First-principles data

- Bi2O2S (bismuth oxysulfide) in I4/mmm: HSE06 calculated bandgap 1.51 eV
- 3R-MoSSe in R3m: PBE+D3(BJ) volume per atom 18.3 Å³ per atom